DFT results

compound & space group & case & method & remark & result \\
\hline
first intermediate in the aqueous cleavage of the Si-O bond of SiF3-OSi(OH)2F (a cluster model of SiO2) by acid hydrolysis with H3O⁺ & - & 3 further explicit waters, etchant at 1 mol/L, associative path; at this point: adduct & B3LYP-D4/C-PCM & - & Si-O distance (bond to the leaving group) 1.635 Å \\
amorphous Si$_{2}$N$_{2}$O network & - & reaction Si-N + HBr → Si-Br + H-N of one molecule with one Si-N bond, at the bond with the lowest transition state found & rev-vdW-DF2 on r2SCAN+rVV10 geometries & barely checked against measurements; a learned potential made the glass; probably about 0.2 eV too low, to judge by coupled cluster on molecules; the molecule may have easier ways to react; the attacked bond doesn't fully break & activation barrier (from the molecule's lowest state beside the bond) 0.20 eV \\
chlorine incorporated in place of oxygen in an amorphous oxide of In, Ga and Zn in the atomic ratio 2:1:2 & - & - & HISS & a learned potential made the glass; not checked against measurements & standard deviation over sites of the reaction energy of filling the O vacancy (from ½Cl2, charge 0 when empty and +1 when filled, Fermi level at the conduction band minimum) 0.41 eV; standard deviation over sites of the reaction energy of filling the O vacancy (from ½Cl2, charge +2 when empty and +1 when filled, Fermi level at the conduction band minimum) 0.60 eV \\
Si-doped polar orthorhombic (Pca2_1) Hf$_{0.5}$Zr$_{0.5}$O$_{2}$ with Si on 6.25% of the cation sites and uncompensated vacancies on 3.12% of the O sites & - & stress-free, one quasi-random Hf15Zr15Si2O62 cell, single domain, axis 1 the long one and 3 along the polarization as counted from fluorite & r2SCAN & not checked against measurements; the polar phase is strongly distorted; uncertain, as one strain is very soft; functionals disagree widely & piezoelectric constant d33 -5.9 pm/V \\
the aqueous oxidation of the Si-Si bond of SiH(SiH3)2-SiH3 (a cluster model of silicon) by H2O2 with HF & - & 3 further explicit waters, etchant at 1 mol/L, its parts already together, an alternative to the lowest path found, one-step oxidation & LC-ωPBE-D3(BJ)/SMD//B3LYP-D4 & this method missed its lab check & Gibbs energy barrier at 25 °C (largest rise from the reactants or any minimum reached first) 150.9 kJ/mol \\
amorphous Ga-Zn-O with Ga:Zn = 1:5 & - & O atom (bonded to 1 Ga and 3 Zn at 1.86 to 2.22 Å), defect-free, quenched sample 2 & HSE06 on r2SCAN geometries & such values missed their lab check; a learned potential made the glass & quadrupole coupling C_Q of ¹⁷O 3.60 MHz \\
the gas-phase dissociative ionization e⁻ + SnH3F → SnH3⁺ + F + 2 e⁻ & - & - & r2SCAN-D4//ωB97X-D3(BJ) & not checked against measurements & thermochemical threshold energy at 0 K 12.71 eV \\
amorphous As$_{2}$Se$_{3}$ network & - & reaction As-Se + H2O → As-OH + H-Se of one molecule with one As-Se bond, at one 2.52 Å bond picked for a low transition state, with the attacked As bonded to 3 Se, and the leaving Se to 2 As at an angle of 87° to the bond & r2SCAN on r2SCAN+rVV10 geometries & not checked against measurements; a learned potential made the glass; includes a lasting rearrangement of the glass & energy of the molecule beside the bond before it reacts (relative to the free gas and the empty glass) 0.04 eV \\
rutile MgF$_{2}$ & P4$_{2}$/mnm & silicon in an interstitial position & r2SCAN with HSE06 band edges & a lower state may be missing; a charge may not be stable & lowest stable charge -3 e \\
gas-phase reaction MgCp(OiPr) → MgCp + OiPr & - & - & PBE0-D3(BJ) & - & Mg-O distance to the leaving ligand in the reactant 1.770 Å; total Wiberg-Mayer bond order to the leaving ligand 0.34; relaxed force constant of the bond that breaks 291 N/m; Bader charge on the leaving ligand in the reactant -0.89 e; electronic dissociation energy to unrelaxed fragments 391 kJ/mol \\
gas-phase reaction SiCl3(dmae) → SiCl3 + dmae & - & dmae: 2-dimethylaminoethoxo & a collision-limit estimate on ωB97M-V//PBE0-D3(BJ) & not checked against measurements & log10 of an upper bound on the high-pressure rate constant in s⁻¹ (200 °C) -34.4; log10 of an upper bound on the high-pressure rate constant in s⁻¹ (300 °C) -24.8; log10 of an upper bound on the high-pressure rate constant in s⁻¹ (400 °C) -18.0 \\
perovskite CaHfO3 & - & (111) film at 0% biaxial strain, space group P21/c, pseudocubic axes a ≤ b ≤ c, single domain at 0 K and fixed strain & PBEsol & not checked against measurements & permittivity between fields of ±1 MV/cm (normal to the film) 32.3; polarization induced by 1 MV/cm (normal to the film) 2.77 μC/cm²; energy density stored at 1 MV/cm (normal to the film) 1.38 J/cm³ \\